Compound & Symmetry & System & Functional & Remark & Result \\
\hline
ordered Hf0.4Zr0.6S1.4Se0.6 & Cm & nanosheet, 1L & rVV10 & - & ionisation energy 6.07 eV \\
Hf2Ir intermetallic & Fd-3m & substitutional titanium on the hafnium site (6-fold site), 1 out of 16 & HSE06 & doubtful: it includes the strain energy of another functional's geometry & substitutional energy -0.19 eV \\
SnSeO5 & C2/c & - & PBEsol & - & average volume per atom 14.4 Å^3/atom \\
Fe2Ni5 & C2/m & - & LDA & - & density of states within about 0.2 eV of the Fermi energy 1.031 states/eV per atom; degree of spin polarisation around EF -69.41 %; maximum spin magnetic moment on a single atom 2.735 Bohr magnetons \\
calcium silver tantalum sulfide CaAgTaS4 & Cmcm & substitutional sodium on the calcium site, 1 out of 4 & r2SCAN & - & substitutional energy 3.28 eV \\
MoNi14Ga intermetallic & P4/mmm & neutral hydrogen in an interstitial position, 32-atom host supercell, chemical potentials taken from the elemental phases & r2SCAN & - & formation energy 0.01 eV \\
Au3Cu & I4/mmm & (100) surface, 9.9 Å film & EAM (force field) & - & surface formation energy 1.18 J m-2 \\
TaSi2 & P3112 & Ga substituting for Ta, 1 in 9 & r2SCAN+SOC & doubtful: it includes the strain energy of another functional's geometry & substitutional energy 4.36 eV \\